DFT results

Q: What does transition-state theory on rev-vdW-DF2//r2SCAN+rVV10 give for the reaction Ru(dmbd)(CO)2* + H2 → RuH(CO)2(dmbd·H)* (and then RuC8H12O2 leaves to the gas) on Si(100)-(2×1), with one H on each dimer atom, carrying the product of Ru(dmbd)(CO)3 → Ru(dmbd)(CO)2* + CO (lateral cell area 1.18 nm², under 10 Pa of gas) (remark: not checked against measurements; an approximate top, which may be no true saddle; an upper limit)?
A: The log10 of net reaction events per site per second at 150 °C, disregarding competing reactions is -9.5, the log10 of net reaction events per site per second at 250 °C, disregarding competing reactions is -6.7, the log10 of net reaction events per site per second at 350 °C, disregarding competing reactions is -4.8 and the log10 of net reaction events per site per second at 450 °C, disregarding competing reactions is -3.4.

Q: What does transition-state theory on rev-vdW-DF2//r2SCAN+rVV10 give for the reaction Ta(NMe2)5 → Ta(NMe2)4* + NMe2* (Ta(NMe2)5 = pentakis(dimethylamido)tantalum) at a full inhibitor layer of aniline (bound by aniline → C6H6N* + ½ H2; 3.9 per nm²) on distorted cubic TaN(100), bare (lateral cell area 1.54 nm², under 10 Pa of gas) (remark: not checked against measurements; a structure isn't fully relaxed; from a constrained structure, not a true saddle; its electronic state is in doubt; the ideal slab's distortion is peculiar to this cell; with estimated vibrations)?
A: The activation energy for reaction out of the adsorbed state from the Arrhenius equation at 250 °C is 6.66 eV, the base-10 logarithm of the unimolecular rate constant from the adsorbed state in s⁻¹ at 250 °C is -53.9 and the log10 of the reactive uptake coefficient at 250 °C is -68.9.

Task: estimate the transition-state theory on r2SCAN+rVV10 result for the reaction [C8H17S]* + Hf(NMe2)4 → NMe2* + [C8H17S]Hf(NMe2)3 (Hf(NMe2)4 = tetrakis(dimethylamido)hafnium) at a full inhibitor layer of 1-octanethiol (bound by OctSH → C8H17S* + ½ H2; 6.1 per nm²), less one molecule per cell, on bare W(110) (1.48 nm² cell, gas at 10 Pa) (remark: not checked against measurements; an inhibitor lifts off the surface, over an unknown barrier; from a constrained structure, not a true saddle; with estimated vibrations).
Answer: log10(ν / s⁻¹) of the reaction out of the adsorbed state at 250 °C 8.5 and base-10 logarithm of the unimolecular rate constant from the adsorbed state in s⁻¹ at 250 °C -50.2

Q: What does transition-state theory on optB88-vdW//r2SCAN+rVV10 give for Mo(CO)6 adsorbed on a full inhibitor layer of 3-hexyne (bound by hexyne → C6H9* + ½ H2; 3.3 per nm²), less one molecule per cell, on bare (110) face of molybdenum (surface cell area 1.54 nm²) (remark: not checked against measurements; with estimated vibrations)?
A: The common logarithm of k_des in s⁻¹ for the molecularly adsorbed species leaving intact at 150 °C is 12.3.

Q: What does transition-state theory on HSE06-D3(BJ)//r2SCAN+rVV10 give for the reaction O-H* + HfCl4 → O-HfCl3* + HCl at a full inhibitor layer of CF3C2H4SH (bound by CF3C2H4SH + OH* → C3H4SF3* + H2O; 3.3 per nm²) on amorphous HfO2 with 6.7 OH/nm² (lateral cell area 1.19 nm², under 10 Pa of gas) (remark: not checked against measurements; one patch of a glass that a learned potential made; the separated products may be too high; with estimated vibrations)?
A: The Arrhenius activation energy for desorption of the gaseous product at 250 °C is 0.30 eV and the log10(k_des/s⁻¹) of the gaseous product at 250 °C is 11.4.

Q: What does r2SCAN+rVV10 give for the reaction C4H12NOSi* + H* → C4H13NOSi at a full inhibitor layer of bis(dimethylamino)dimethylsilane (bound by SiMe2(NMe2)2 + H* → SiC4H12N* + C2H7N; 1.9 per nm²) on disordered RuO2 layer on Ru(0001), with 3.8 OH per nm² (a model of ruthenium's native oxide) (1.57 nm² cell) (remark: this method missed its lab check on layers' densities and losses; one patch of a glass that a learned potential made)?
A: The ΔE‡ is 0.35 eV, the E_rxn, adsorbed final state is 0.22 eV, the E_rxn, separated final state is 2.23 eV and the product desorption energy is 2.02 eV.

Q: What does rev-vdW-DF2//r2SCAN+rVV10 give for the reaction [C6H6N]* + TiI4 → I* + [C6H6N]TiI3* at a full inhibitor layer of aniline (bound by aniline → C6H6N* + ½ H2; 4.5 per nm²), less one molecule per cell, on bare TiN(100) (1.78 nm² cell) (remark: not checked against measurements; its electronic state is in doubt)?
A: The ETS − EIS, with the adsorbed state as initial state (IS) is 0.95 eV.

Q: What does transition-state theory on r2SCAN+rVV10 give for the reaction O-H* + MoO2Cl2 → O-MoO2Cl* + HCl at a full inhibitor layer of (dimethylamino)dimethyl(3,3,3-trifluoropropyl)silane (bound by SiMe2(C2H4CF3)(NMe2) + H* → SiC5H10F3* + C2H7N; 1.8 per nm²) on amorphous Al2O3 with 7.2 OH per nm² (1.11 nm² cell, gas at 10 Pa) (remark: not checked against measurements; from a constrained structure, not a true saddle; one patch of a glass that a learned potential made; the slab has a lower form; with estimated vibrations)?
A: The activation energy for reaction out of the adsorbed state from the Arrhenius equation at 400 °C is 0.73 eV, the log10(ν / s⁻¹) of the reaction out of the adsorbed state at 400 °C is 10.5, the base-10 logarithm of the unimolecular rate constant from the adsorbed state in s⁻¹ at 400 °C is 5.1 and the log10 of the reactive uptake coefficient at 400 °C is -9.1.

Q: What does transition-state theory on optB88-vdW//r2SCAN+rVV10 give for the reaction O-[C4H12NSi]* + Ru(EtCp)2 → O-Ru(EtCp)* + [C4H12NSi]EtCp (Ru(EtCp)2 = bis(ethylcyclopentadienyl)ruthenium) at a full inhibitor layer of bis(dimethylamino)dimethylsilane (bound by SiMe2(NMe2)2 + H* → SiC4H12N* + C2H7N; 2.0 per nm²) on a-MoO3 surface (4.1 OH nm⁻²) representing the native oxide of molybdenum (lateral cell area 1.46 nm², under 10 Pa of gas) (remark: not checked against measurements; a structure isn't fully relaxed; from a constrained structure, not a true saddle; one patch of a glass that a learned potential made; with estimated vibrations)?
A: The base-10 logarithm of the unimolecular rate constant from the adsorbed state in s⁻¹ at 250 °C is -14.4.

Q: What does optB88-vdW//r2SCAN+rVV10 give for the reaction Ru(cymene)(chd·H)* + H2 → RuH(cymene)* + chd·H2 on amorphous SiO2 surface with 4.1 OH per nm², after Ru(cymene)(chd) adsorption via H transfer from O-H* to chd, giving O-Ru(cymene)(chd·H)* (surface cell area 1.45 nm²) (remark: not checked against measurements; a higher saddle may lie on the way; a lower path may exist; a structure isn't fully relaxed; one patch of a glass that a learned potential made; the precursor's own reaction is doubtful; the slab has a lower form)?
A: The ETS − EIS, with the adsorbed state as initial state (IS) is 1.52 eV and the ETS − E(separated reactants) is 1.32 eV.

Task: estimate the transition-state theory on r2SCAN+rVV10 result for the reaction TiBr4 → TiBr3* + Br* at a full inhibitor layer of aniline (bound by aniline → C6H6N* + ½ H2; 5.4 per nm²) on bare (111) face of copper (lateral cell area 1.48 nm², under 10 Pa of gas) (remark: not checked against measurements; a surface atom is drawn up, over an unknown barrier; from a constrained structure, not a true saddle; includes a rearrangement of the surface; the inhibitors move aside, over an unknown barrier; the top may be a constrained point on the way into the layer; the top of the way in, as none of the reaction's own was located; with estimated vibrations).
Answer: base-10 logarithm of the reverse rate coefficient in s⁻¹ at 400 °C -2.0

Q: What does transition-state theory on optB88-vdW//r2SCAN+rVV10 give for the reaction Ru(EtCp)2 → C14H17Ru* + H* (by C-H scission; Ru(EtCp)2 = bis(ethylcyclopentadienyl)ruthenium) at a full inhibitor layer of butyl(dimethylamino)dimethylsilane (bound by SiMe2(nBu)(NMe2) → SiC8H20N* + ½ H2; 1.9 per nm²), less one molecule per cell, on bare (0001) face of ruthenium (lateral cell area 1.57 nm², under 10 Pa of gas) (remark: not checked against measurements; an unconfirmed saddle; the inhibitors move aside, over an unknown barrier; with estimated vibrations)?
A: The log10 of net reaction events per site per second at 150 °C, disregarding competing reactions is 1.7, the log10 of net reaction events per site per second at 250 °C, disregarding competing reactions is 2.1 and the log10 of net reaction events per site per second at 350 °C, disregarding competing reactions is 1.6.

Task: estimate the transition-state theory on optB88-vdW//r2SCAN+rVV10 result for the reaction MoCl5 → MoCl4* + Cl* at a full inhibitor layer of (dimethylamino)trimethylsilane (bound by SiMe3(NMe2) → SiC5H14N* + H*; 2.7 per nm²) on bare CoSi2(111), ending in a Si-Co-Si trilayer (1.10 nm² cell, gas at 10 Pa) (remark: not checked against measurements; from a constrained structure, not a true saddle; includes a rearrangement of the surface; other bonds change too; the adsorbed precursor is ionized, so this holds only at about one per cell; the inhibitors move aside, over an unknown barrier; the product can fall back, so it assumes a further step that takes 1 s; the top may be a constrained point on the way into the layer; with estimated vibrations).
Answer: log10 of net reaction events per site per second at 250 °C, disregarding competing reactions 3.2, log10 of net reaction events per site per second at 400 °C, disregarding competing reactions -0.3 and log10 of net reaction events per site per second at 550 °C, disregarding competing reactions -2.8

Task: estimate the transition-state theory on rev-vdW-DF2//r2SCAN+rVV10 result for the reaction [C4H9O3P]H* + Ru(EtCp)2 → [C4H9O3P]Ru(EtCp)* + EtCpH (Ru(EtCp)2 = bis(ethylcyclopentadienyl)ruthenium) at a full inhibitor layer of butylphosphonic acid (bound by BuPO3H2 → PC4H10O3* + ½ H2; 5.4 per nm²) on bare Co(0001) (1.47 nm² cell, gas at 10 Pa) (remark: not checked against measurements; from a constrained structure, not a true saddle; the final products' energy is unknown; with estimated vibrations).
Answer: log10 of net reaction events per site per second at 150 °C, disregarding competing reactions -90.7, log10 of net reaction events per site per second at 250 °C, disregarding competing reactions -73.6 and log10 of net reaction events per site per second at 350 °C, disregarding competing reactions -62.0

Q: What does transition-state theory on r2SCAN+rVV10 give for the reaction Ge-H* + Ru(tmm)(CO)3 → Ge-Ru(CO)3(tmm·H)* (Ru(tmm)(CO)3 = tricarbonyl(trimethylenemethane)ruthenium) on Si0.5Ge0.5(100) carrying OH on the Si and H on the Ge of each dimer, alternately on either side of the row (lateral cell area 1.22 nm², under 10 Pa of gas) (remark: this method missed its lab check on sticking probabilities; one random arrangement of the alloy)?
A: The log10 of net reaction events per site per second at 150 °C, disregarding competing reactions is -14.3, the log10 of net reaction events per site per second at 250 °C, disregarding competing reactions is -11.7, the log10 of net reaction events per site per second at 350 °C, disregarding competing reactions is -9.9 and the log10 of net reaction events per site per second at 450 °C, disregarding competing reactions is -8.9.

Q: What does transition-state theory on rev-vdW-DF2//r2SCAN+rVV10 give for H2 adsorbed on β-Si3N4(0001) with 6.0 OH and 6.0 NH per nm², carrying the product of O-H* + RuCpEt(CO)2 → O-Ru(C5H5)(CO)2* + C2H6 (1.50 nm² cell) (remark: not checked against measurements; the slab has a lower form)?
A: The common logarithm of k_des in s⁻¹ for the molecularly adsorbed species leaving intact at 250 °C is 13.0, the common logarithm of k_des in s⁻¹ for the molecularly adsorbed species leaving intact at 350 °C is 12.9 and the common logarithm of k_des in s⁻¹ for the molecularly adsorbed species leaving intact at 450 °C is 12.9.

Q: What does HSE06-D3(BJ)//r2SCAN+rVV10 give for the reaction Ru(chd)(CO)2* + H2 → RuH(CO)2(chd·H)* on AlN(0001), with NH2 on three in four of the top Al atoms and NH3 on the rest, carrying the product of Ru(chd)(CO)3 → Ru(chd)(CO)2* + CO (1.00 nm² cell) (remark: not checked against measurements; the polar slab has an unscreened field; the surface rearranged as it relaxed)?
A: The ETS − EIS, with the adsorbed state as initial state (IS) is 0.47 eV, the ETS − E(separated reactants) is 0.21 eV and the reaction energy before product desorption, relative to the separated reactants is -0.68 eV.

Q: What does r2SCAN+rVV10 give for the reaction Ru(dmpd)* + H2 → RuH* + Hdmpd on Cu2O(100) with 5.6 bridging OH per nm² (a model of copper's native oxide), carrying the product of O-H* + Ru(dmpd)2 → O-Ru(dmpd)* + Hdmpd (surface cell area 1.43 nm²) (remark: not checked against measurements; a bond of the adsorbed molecule is much longer than in the gas; a spin crossing wasn't calculated; the precursor's own reaction is doubtful; the reference surface relaxed to a lower form)?
A: The ETS − EIS, with the adsorbed state as initial state (IS) is 0.16 eV.

Task: estimate the transition-state theory on r2SCAN+rVV10 result for the reaction HfCl4 → HfCl3* + Cl* on bare β-Mo2N(001) (lateral cell area 1.44 nm², under 10 Pa of gas) (remark: this method missed its lab check on sticking probabilities; r2SCAN+rVV10's magnetism here may be an artefact; the slab has a lower form).
Answer: activation energy for reaction out of the adsorbed state from the Arrhenius equation at 250 °C 0.87 eV, log10(ν / s⁻¹) of the reaction out of the adsorbed state at 250 °C 13.4, base-10 logarithm of the unimolecular rate constant from the adsorbed state in s⁻¹ at 250 °C 5.0 and lg(rf / s⁻¹) per site, reverse reaction excluded, T = 250 °C 4.1

Q: What does r2SCAN+rVV10 give for the reaction O-[C6H11]* + Ru(EtCp)2 → O-Ru(EtCp)* + [C6H11]EtCp* (Ru(EtCp)2 = bis(ethylcyclopentadienyl)ruthenium) at a full inhibitor layer of 3-hexyne (bound by hexyne + H* → C6H11*; 2.8 per nm²), less one molecule per cell, on OH-terminated wz-CoO(0001), 5.7 bridge-bonded OH per nm², a model for cobalt's native oxide (surface cell area 1.40 nm²) (remark: not checked against measurements)?
A: The reaction energy before product desorption, relative to the separated reactants is 1.11 eV.

Task: estimate the transition-state theory on optB88-vdW//r2SCAN+rVV10 result for the reaction Ru(acac)2(CO)2 → Ru(acac)(CO)2* + acac* (Ru(acac)2(CO)2 = bis(acetylacetonato)dicarbonylruthenium) on hydroxylated monoclinic ZrO2 (-111) surface with a bridging OH density of 4.5 nm⁻² (lateral cell area 1.33 nm², under 10 Pa of gas) (remark: r2SCAN+rVV10 missed its lab check on sticking probabilities; a higher saddle may lie on the way).
Answer: base-10 logarithm of the reverse rate coefficient in s⁻¹ at 250 °C 0.4

Q: What does RPBE//r2SCAN+rVV10 give for the reaction C4H9S* → C4H8 + SH* at a full inhibitor layer of butanethiol (bound by BuSH → C4H9S* + ½ H2; 5.4 per nm²) on bare (111) face of platinum (surface cell area 1.67 nm²) (remark: r2SCAN+rVV10 missed its lab check on layers' densities and losses; a higher saddle may lie on the way; the reference surface relaxed to a lower form)?
A: The ΔE‡ is 1.69 eV.

Q: What does transition-state theory on HSE06-D3(BJ)//r2SCAN+rVV10 give for the reaction Ru(PhEt)(Et-chd) → Ru(PhEt)* + Et-chd (Ru(PhEt)(Et-chd) = (1-ethyl-1,4-cyclohexadiene)(ethylbenzene)ruthenium) on native oxide of tungsten, modeled as amorphous WO3 with 4.1 OH per nm² (lateral cell area 1.46 nm², under 10 Pa of gas) (remark: r2SCAN+rVV10 missed its lab check on sticking probabilities; a lower path may exist; an electron probably moves on adsorption; an upper limit; crowded by its periodic images; from a constrained structure, not a true saddle; its electronic state is in doubt; one patch of a glass that a learned potential made; the adsorbed molecule is an ion; with estimated vibrations)?
A: The activation energy for reaction out of the adsorbed state from the Arrhenius equation at 250 °C is 1.22 eV and the base-10 logarithm of the unimolecular rate constant from the adsorbed state in s⁻¹ at 250 °C is 0.6.